compound  system  theory  remark  result
C_O point defect close to the interface of amorphous HfO2 on amorphous In3GaZn2O8  0.5 Å from interface 1 on the amorphous In3GaZn2O8 side  r²SCAN  one site in one model; one charge is only metastable; the glass itself may hold the carrier; includes a wider rearrangement of the stack; the same calculation in HSE06 missed its lab check  transition level above valence band of amorphous In3GaZn2O8 (+4/+3) 1.75 eV; transition level above valence band of amorphous In3GaZn2O8 (+2/-2) 2.02 eV; transition level above valence band of amorphous In3GaZn2O8 (+1/0) 1.78 eV; transition level above valence band of amorphous In3GaZn2O8 (0/-1) 1.70 eV
O interstitial near the amorphous Al2O3/amorphous In3GaZn2O8 interface  1.3 Å deep in the amorphous Al2O3 measured from interface #1, number of bonds: 2 to O for charge +2 e, 3 to Al for charge -2 e  TASK  one site in one model; a metastable level in HSE06; the glass itself may hold the carrier; includes a wider rearrangement of the stack; the defect moves or rebonds away from this site; not converged with the cell's size; its depth differs with its charge; the same calculation in HSE06 missed its lab check  transition level above valence band of amorphous In3GaZn2O8 (0/-1) 0.50 eV